DFT results

Crystal  System  Method  Remark  C_Q (e²qQ/h) of ¹¹⁵In [MHz]  EFG tensor asymmetry
amorphous InGaZnO4 (a-InGaZnO4)  In atom (bonded to 5 O at 2.03 to 2.24 Å), defect-free, quenched sample 3  DFT-r2SCAN  such values missed their lab check, which had only other elements; a learned potential made the glass  -280  0.61